DFT results

At the DFT-r2SCAN level, a Zn atom (bonded to 4 O; 3.01 Å from the defect) at an O vacancy (charge +2; the missing O was bonded to 3 In; nearest metals In at 2.1 Å, In at 2.2 Å, In at 2.2 Å, Zn at 3.0 Å and In at 3.2 Å) in InGaZnO4 with an amorphous structure (remark: not checked against measurements; a learned potential made the glass; without the cell's charged background, about 0.2 eV higher per unit of positive charge; with the core hole its sign may differ) shows a Zn 1s BE shift (initial state only) vs. mean Zn BE of the defect-free film of 0.25 eV and a Zn 1s binding energy shift in the initial-state approximation, relative to the same atom without the defect of 0.16 eV.